DFT results

At the r2SCAN meta-GGA level, Pd4Pt2B in Fddd shows a total DOS at the Fermi energy calculated with SOC of 0.75 per eV per atom.

According to r2SCAN meta-GGA, Y3Rh2Sn in P4/mmm has a total DOS at the Fermi energy calculated with SOC of 0.44 per eV per atom.

At the r2SCAN meta-GGA level, Sr2Pt4Sn3Ge in P-4m2 shows a total DOS at the Fermi energy calculated with SOC of 0.44 per eV per atom.

According to r2SCAN meta-GGA, Mg2Au8In in Immm has a total DOS at the Fermi energy calculated with SOC of 0.28 per eV per atom.